DFT results

We ran r²SCAN on Cu2NbO4F in P21/c and found that its highest magnetic moment on any atom is 0.62 μB, its magnetisation μ0M is 0.00 T and its FM stabilisation energy against the most favourable competing order is -27 meV per magnetic atom.

When YNiTiS5 in P4/nmm is calculated with r2SCAN+rVV10, the highest magnetic moment on any atom is 0.78 μB, the magnetisation μ0M is 0.02 T, the absolute spin polarisation at the Fermi level is 19 % and the FM stabilisation energy against the most favourable competing order is -36 meV per magnetic atom.

When FeSiB in C2/m is calculated with r²SCAN, the highest magnetic moment on any atom is 1.08 μB, the magnetisation μ0M is 0.00 T, the absolute spin polarisation at the Fermi level is 0.00 % and the FM stabilisation energy against the most favourable competing order is -43 meV per magnetic atom.

When LaNiInRuO6 in P-1 is calculated with r2SCAN+U, the highest magnetic moment on any atom is 1.68 μB, the magnetisation μ0M is 0.00 T and the FM stabilisation energy against the most favourable competing order is -12.1 meV per magnetic atom.

When Ti3Nb2Mn5 in Amm2 is calculated with r²SCAN (remark: the magnetic order is undecided), the highest magnetic moment on any atom is 2.88 μB, the magnetisation μ0M is 0.20 T and the absolute spin polarisation at the Fermi level is 10 %.

We ran r²SCAN on TiW2Ni in Pmmm and found that its highest magnetic moment on any atom is 0.55 μB, its magnetisation μ0M is 0.00 T, its absolute spin polarisation at the Fermi level is 0.00 % and its FM stabilisation energy against the most favourable competing order is -16 meV per magnetic atom.

When Fe2SBr2 in Pnma is calculated with r2SCAN+rVV10, the highest magnetic moment on any atom is 3.18 μB, the magnetisation μ0M is 0.00 T and the FM stabilisation energy against the most favourable competing order is -180 meV per magnetic atom.

We ran r²SCAN on Pb4Ni4O13 in F-43m and found that its highest magnetic moment on any atom is 0.57 μB, its magnetisation μ0M is 0.17 T, its absolute spin polarisation at the Fermi level is 35 % and its FM stabilisation energy against the most favourable competing order is 13.4 meV per magnetic atom.